DFT results

1. ordered Ga₀.₄Al₀.₆P (#160), +3.6% [112̄0] uniaxial strain: DFT-LDA hole mass (harmonic mean over directions) 0.262 m_e
2. La6UO12 (R-3): r2SCAN meta-GGA hole mass (harmonic mean over directions) 3.275 m_e